h-BN (P63/mmc, no. 194), Rh substituting for B, chemical potentials referenced to the elemental phases; HSE06 (remark: a hybrid suits this metal reservoir poorly; not checked against measurements); E_form (EF at midgap) 7.28 eV; most stable charge state with the Fermi level at midgap 0.00 e; defect formation energy at the valence band maximum (q = +1) 6.02 eV; defect formation energy at the valence band maximum (q = 0) 7.28 eV; defect formation energy at the valence band maximum (q = -1) 11.03 eV; defect formation energy at the valence band maximum (q = -2) 15.77 eV
ordered GeSe0.75S0.25 (P-1, no. 2), C substituting for S, ordered compound, μi set to the pure elements; r²SCAN+rVV10 with HSE06 band edges (remark: not checked against measurements); E_form (EF at midgap) 3.22 eV; most stable charge state with the Fermi level at midgap -2 e
zinc-blende Ge0.5Si0.5, Ba substituting for Ge, chemical potentials referenced to the elemental phases; rev-vdW-DF2 with HSE06 band edges (remark: not converged with the cell's size; not checked against measurements); E_form (EF at midgap) 2.74 eV; most stable charge state with the Fermi level at midgap -1 e
zinc-blende ZnS, Sb substituting for S, chemical potentials referenced to the elemental phases; HSE06 (remark: not checked against measurements); E_form (EF at midgap) 3.62 eV; most stable charge state with the Fermi level at midgap -1 e; defect formation energy at the valence band maximum (q = +3) 2.43 eV; defect formation energy at the valence band maximum (q = +2) 2.65 eV; defect formation energy at the valence band maximum (q = +1) 2.89 eV; defect formation energy at the valence band maximum (q = 0) 3.78 eV
rhombohedral BaTiO3, H substituting for O, chemical potentials referenced to the elemental phases; HSE06 (remark: not checked against measurements); E_form (EF at midgap) 2.82 eV; most stable charge state with the Fermi level at midgap 1 e; defect formation energy at the valence band maximum (q = +1) 0.68 eV
wurtzite InN, vanadium substituting for In, chemical potentials referenced to the elemental phases; HSE06 (remark: an unsure finite-size correction; a hybrid suits this metal reservoir poorly; not checked against measurements); E_form (EF at midgap) -3.88 eV; most stable charge state with the Fermi level at midgap 2 e; defect formation energy at the valence band maximum (q = +2) -4.56 eV
wurtzite BeO (P63mc), Zr on Be's site, with the pure elements as reservoirs; HSE06 (remark: a hybrid suits this metal reservoir poorly; not checked against measurements); E_form (EF at midgap) 5.33 eV; most stable charge state with the Fermi level at midgap 2 e; defect formation energy at the valence band maximum (q = +2) -4.24 eV; defect formation energy at the valence band maximum (q = +1) 0.76 eV; defect formation energy at the valence band maximum (q = 0) 7.08 eV; defect formation energy at the valence band maximum (q = -1) 15.21 eV
Si2CN4 (Aea2, no. 41), S substituting for N, Wyckoff position 8b, coordinated by 1 C at an average distance of 1.21 Å, chemical potentials referenced to the elemental phases (Δμi = 0); rev-vdW-DF2 with HSE06 band edges (remark: not converged with the cell's size; not checked against measurements); E_form (EF at midgap) 2.41 eV; most stable charge state with the Fermi level at midgap 0.00 e
wurtzite AlN (P63mc), Br on N's site, with the pure elements as reservoirs; rev-vdW-DF2 with HSE06 band edges (remark: not converged with the cell's size; not checked against measurements); E_form (EF at midgap) 5.44 eV; most stable charge state with the Fermi level at midgap 2 e
4H-SiC (P63mc, no. 186), interstitial B, chemical potentials referenced to the elemental phases; r²SCAN with HSE06 band edges (remark: a lower state may be missing; not checked against measurements); E_form (EF at midgap) 5.39 eV; most stable charge state with the Fermi level at midgap 1 e
3R-MoS2 (R3m, no. 160), Al substituting for Mo, chemical potentials referenced to the elemental phases; HSE06 (remark: a hybrid suits this metal reservoir poorly; not checked against measurements); E_form (EF at midgap) 2.82 eV; most stable charge state with the Fermi level at midgap -1 e; defect formation energy at the valence band maximum (q = 0) 3.24 eV; defect formation energy at the valence band maximum (q = -1) 3.49 eV; defect formation energy at the valence band maximum (q = -2) 4.21 eV; defect formation energy at the valence band maximum (q = -3) 5.39 eV
ferroelectric LiNbO3 (R3c, no. 161), B substituting for Li, chemical potentials referenced to the elemental phases; HSE06 (remark: not checked against measurements); E_form (EF at midgap) -0.39 eV; most stable charge state with the Fermi level at midgap 2 e; defect formation energy at the valence band maximum (q = +2) -5.62 eV; defect formation energy at the valence band maximum (q = +1) -1.33 eV
alpha-As2Se3, interstitial P, chemical potentials referenced to the elemental phases; r²SCAN+rVV10 with HSE06 band edges (remark: a lower state may be missing; not checked against measurements); E_form (EF at midgap) 1.49 eV; most stable charge state with the Fermi level at midgap -1 e
quartz-type GeO2, interstitial Ru, chemical potentials referenced to the elemental phases; r²SCAN with HSE06 band edges (remark: a lower state may be missing; an unsure finite-size correction; not checked against measurements); E_form (EF at midgap) 3.17 eV; most stable charge state with the Fermi level at midgap 2 e
calcium fluoride CaF2 (Fm-3m, no. 225), interstitial O, chemical potentials referenced to the elemental phases; HSE06 (remark: a lower state may be missing; the guest may have taken a host atom's site; not checked against measurements); E_form (EF at midgap) 2.75 eV; most stable charge state with the Fermi level at midgap -1 e; defect formation energy at the valence band maximum (q = -1) 7.47 eV; defect formation energy at the valence band maximum (q = -2) 12.44 eV
1T-HfS2 (P-3m1), interstitial H, with the pure elements as reservoirs; r²SCAN+rVV10 with HSE06 band edges (remark: not checked against measurements); E_form (EF at midgap) 0.27 eV; most stable charge state with the Fermi level at midgap 1 e
wurtzite ZnO (P63mc, no. 186), interstitial Na, chemical potentials referenced to the elemental phases; HSE06 (remark: a lower state may be missing; not checked against measurements); E_form (EF at midgap) 0.18 eV; most stable charge state with the Fermi level at midgap 1 e; defect formation energy at the valence band maximum (q = +1) -1.10 eV
PbZrO3 (Pbam), Cd on Pb's site, on the 4h site with 8 O neighbours at a mean 2.73 Å, with the pure elements as reservoirs; rev-vdW-DF2 with HSE06 band edges (remark: not checked against measurements); E_form (EF at midgap) 0.75 eV; most stable charge state with the Fermi level at midgap 0.00 e
monoclinic ZrO2, Sr substituting for Zr, chemical potentials referenced to the elemental phases; HSE06 (remark: a hybrid suits this metal reservoir poorly; not checked against measurements); E_form (EF at midgap) 4.91 eV; most stable charge state with the Fermi level at midgap -2 e; defect formation energy at the valence band maximum (q = 0) 7.57 eV; defect formation energy at the valence band maximum (q = -2) 10.18 eV
CuAu-ordered Ga0.5Al0.5As, interstitial Ar, ordered compound, μi set to the pure elements; rev-vdW-DF2 with HSE06 band edges (remark: a lower state may be missing; not checked against measurements); E_form (EF at midgap) 4.30 eV; most stable charge state with the Fermi level at midgap 0.00 e
B-Ta2O5, As substituting for Ta, chemical potentials referenced to the elemental phases; r²SCAN with HSE06 band edges (remark: not checked against measurements); E_form (EF at midgap) 7.31 eV; most stable charge state with the Fermi level at midgap 0.00 e
C (Fd-3m, no. 227), interstitial Li, chemical potentials referenced to the elemental phases; HSE06 (remark: a lower state may be missing; not checked against measurements); E_form (EF at midgap) 6.53 eV; most stable charge state with the Fermi level at midgap 1 e; defect formation energy at the valence band maximum (q = +1) 3.88 eV; defect formation energy at the valence band maximum (q = 0) 8.62 eV
B4C (Cm, no. 8), interstitial Ti, chemical potentials referenced to the elemental phases; r²SCAN with HSE06 band edges (remark: a lower state may be missing; not checked against measurements); E_form (EF at midgap) 4.71 eV; most stable charge state with the Fermi level at midgap 1 e
orthorhombic Sb2Se3, Er substituting for Sb, 4c site, 6 selenium neighbours, average distance 2.95 Å, chemical potentials fixed at the pure-element values; rev-vdW-DF2 with HSE06 band edges (remark: the guest's 4f shell is frozen; not checked against measurements); E_form (EF at midgap) -3.77 eV; most stable charge state with the Fermi level at midgap 0.00 e